DFT results

Calculations on PbGe5C2 [P3m1] with revPBE yield an electronic density of states near the Fermi level (within about 0.4 eV) of 0.185 states/eV per atom.
With LAK, we obtain for Sb10Te3 [R-3m] (-1.5% biaxial strain in the (0001) plane) an electronic density of states near the Fermi level (within about 0.4 eV) of 0.191 states/eV per atom.
With optB88-vdW, we obtain for orthorhombic AuAg9In2 [Cmmm, orthorhombic] an electronic density of states near the Fermi level (within about 0.4 eV) of 0.289 states/eV per atom.
With WC, we obtain for tetragonal Sr2TiRuO6 [P4/mbm, tetragonal] (+1% equibiaxial strain in (001)) an electronic density of states near the Fermi level (within about 0.4 eV) of 0.304 states/eV per atom, a spin polarization around the Fermi energy of -20.78 % and a largest atomic spin magnetic moment of 1.061 μB.
As measured, MnHg (Pm-3m) has an ordered moment of 3.9 μB (for Mn, neutron diffraction). With DFT-PBE, we obtain for CsCl-type MnHg [Pm-3m] an electronic density of states near the Fermi level (within about 0.4 eV) of 0.610 states/eV per atom and a largest atomic spin magnetic moment of 3.819 μB.
Calculations on monoclinic Ge4Si5C5 [Cm, monoclinic] with DFT-r2SCAN yield an electronic density of states near the Fermi level (within about 0.4 eV) of 0.092 states/eV per atom.
With DFT-PBEsol, we obtain for Ni5Cu3In4 [P3m1] (-2% uniaxial strain along [0001]) an electronic density of states near the Fermi level (within about 0.4 eV) of 0.533 states/eV per atom, a strain energy of 3.892 meV atom⁻¹ and a uniaxial normal stress (compression negative) of -4.575 GPa.
With DFT-PBE, we obtain for monoclinic Pd2TeSe3 [P2_1, monoclinic] (+2.4% equibiaxial strain in (010)) an electronic density of states near the Fermi level (within about 0.4 eV) of 0.553 states/eV per atom.